Calculated properties

Task: estimate the HSE06 result for a complex of magnesium on the zirconium site and the oxygen vacancy in monoclinic zirconium(IV) oxide in #14 (charge +1, spin 1/2, on the O site with 3 Zr at a mean 2.09 Å, about C1 symmetry, nucleus: Zr with 7 O at 2.05 to 2.31 Å, 2.31 Å from the atom with the most spin) (remark: this charge is never the stable one; the isotropic part is numerically unsure by about 3 MHz; the isotropic part lacks core polarization).
Answer: A(⁹¹Zr) principal value (smallest in magnitude) 8.08 MHz, ⁹¹Zr principal hyperfine coupling constant of intermediate magnitude 8.85 MHz and largest-magnitude principal value of the ⁹¹Zr hyperfine tensor 9.10 MHz